a Si dangling bond (backed by two Si and one O) near the interface of Al2O3/SiO2 on Si(001), 0.5 Å into the Si from interface 4, the lower (001) face of Si against SiO2; HISS (remark: one site in one model; the same calculation in HSE06 failed its lab check); effective electron correlation energy, U_eff, of the defect in charge state 0: 1.12 eV
interstitial H near the interfaces of the HfO2/SiO2 stack on Si(001), d = 0.2 Å into Si from interface 1, upper SiO2/Si(001) face, 2-fold Si coordination for q = +1, 1-fold for q = -1; r2SCAN meta-GGA (remark: one site in one model; the same calculation in HSE06 missed its lab check); effective electron correlation energy, U_eff, of the defect in charge state 0: 0.24 eV
N on O's site in amorphous InGaZnO4, at an O site originally bonded to Ga at 1.82 Å, In at 2.10 Å, In at 2.11 Å; HSE06 hybrid DFT (remark: a learned potential made the glass; not checked against measurements, and a related check on crystals missed; a single hole may be bound too weakly; one site in one model); effective two-electron correlation energy (U_eff): 1.17 eV
one N atom replacing one O atom in amorphous In-Ga-Zn oxide (In:Ga:Zn atomic ratio 1:4:1), site: O, original bonds: O–Ga 1.81 Å, O–Ga 1.87 Å, O–Zn 1.94 Å; r2SCAN meta-GGA (remark: a learned potential made the glass; not checked against measurements, and a related check on crystals missed; a single hole may be bound too weakly; one site in one model); effective two-electron correlation energy (U_eff): 0.43 eV
interstitial H near the interface of Al2O3 on 4H-SiC(0001), 4.8 Å into the 4H-SiC from interface 2, the C face, (000-1), of 4H-SiC against Al2O3, bonded to 1 C + 1 Si at charge +1, bonded to 3 Si at charge -1; TASK (remark: one site in one model; the same calculation in HSE06 missed its lab check); effective electron correlation energy, U_eff, of the defect in charge state 0: -1.46 eV
self-trapped holes (a peroxide at charge +2) in amorphous In-Ga-Zn oxide (In:Ga:Zn = 1:3:2), on atoms within a few Å of an O site at the top of the valence band, originally bonded to Ga at 1.84 Å, Ga at 1.86 Å, Zn at 1.97 Å; HSE06 hybrid DFT (remark: a learned potential made the glass; not checked against measurements, and a related check on crystals missed; a single hole may be bound too weakly; one site in one model); effective two-electron correlation energy (U_eff): -0.40 eV
N on O's site in amorphous In2O3, at an O site originally bonded to In at 2.12 Å, In at 2.15 Å, In at 2.17 Å, In at 2.47 Å; DD-PBE0 (remark: a learned potential made the glass; not checked against measurements, and a related check on crystals missed; a single hole may be bound too weakly; one site in one model; includes a lasting rearrangement of the glass); effective two-electron correlation energy (U_eff): -0.58 eV
one N atom replacing one O atom in amorphous In-Ga-Zn oxide (In:Ga:Zn atomic ratio 10:1:1), O site with Ga–O = 1.84 Å and In–O = 2.04, 2.14 Å before defect formation; HSE06 (relaxed in HSE06) (remark: a learned potential made the glass; not checked against measurements, and a related check on crystals missed; one site in one model); effective two-electron correlation energy (U_eff): -0.19 eV
one N atom replacing one O atom in amorphous In-Ga-Zn oxide (In:Ga:Zn atomic ratio 2:2:1), O site with Ga–O = 1.86 Å and In–O = 2.09, 2.23 Å before defect formation; r2SCAN meta-GGA (remark: a learned potential made the glass; not checked against measurements, and a related check on crystals missed; a single hole may be bound too weakly; one site in one model; includes a lasting rearrangement of the glass); effective two-electron correlation energy (U_eff): 0.54 eV
interstitial O2 in a-InGaZnO with In:Ga:Zn = 2:1:3, located by a void, where at net charge 0 it sits as triplet molecular O2, one end forming a 2.63 Å In–O bond and the other O free of metal bonds; HSE06 (relaxed in HSE06) (remark: a learned potential made the glass; not checked against measurements, and a related check on crystals missed; one site in one model); effective two-electron correlation energy (U_eff): 0.08 eV
one N atom replacing one O atom in amorphous In-Ga-Zn oxide (In:Ga:Zn atomic ratio 3:1:1), on the O site with neighbors Zn (1.96 Å), Zn (2.06 Å), In (2.08 Å) and Zn (2.14 Å) in the pristine host; HSE06 hybrid DFT (remark: a learned potential made the glass; not checked against measurements, and a related check on crystals missed; a single hole may be bound too weakly; one site in one model); effective two-electron correlation energy (U_eff): 0.38 eV
interstitial O in amorphous In-Zn oxide (In:Zn = 1:2), at a site where it rests at charge 0 as a peroxide ion, with O bonded to Zn at 1.97 Å, In at 2.09 Å, and O bonded to Zn at 2.06 Å, Zn at 2.12 Å, Zn at 2.18 Å; HSE06 hybrid DFT (remark: a learned potential made the glass; not checked against measurements, and a related check on crystals missed; a single hole may be bound too weakly; one site in one model; a lower form of another sort isn't counted); effective two-electron correlation energy (U_eff): -0.59 eV
an interstitial O2 molecule in amorphous In-Ga oxide (In:Ga = 3:1), at a site beside a void where it rests at charge 0 as a triplet O2 molecule, with O bonded to In at 2.64 Å, and O bonded to no metal; DD-PBE0 (remark: a learned potential made the glass; not checked against measurements, and a related check on crystals missed; one site in one model); effective two-electron correlation energy (U_eff): 0.33 eV
an interstitial O2 molecule in amorphous In-Ga-Zn oxide (In:Ga:Zn = 1:1:2), at a site beside a void where it rests at charge 0 as a triplet O2 molecule, with O bonded to no metal, and O bonded to no metal; HISS (remark: a learned potential made the glass; not checked against measurements, and a related check on crystals missed; one site in one model); effective two-electron correlation energy (U_eff): -0.12 eV
an interstitial O2 molecule in amorphous In-Ga-Zn oxide (In:Ga:Zn = 5:1:6), at a site beside a void where it rests at charge 0 as a triplet O2 molecule, with O bonded to Zn at 2.27 Å, and O bonded to no metal; r2SCAN meta-GGA (remark: a learned potential made the glass; not checked against measurements, and a related check on crystals missed; one site in one model); effective two-electron correlation energy (U_eff): 0.30 eV
V_O near the SiO2/4H-SiC(11-20) interface, a-SiO2 side, 4.7 Å from interface 2, site with 2 Si nearest neighbors; r2SCAN meta-GGA (remark: one site in one model; not converged with the cell's size; the same calculation in HSE06 missed its lab check); effective electron correlation energy, U_eff, of the defect in charge state +1: -1.29 eV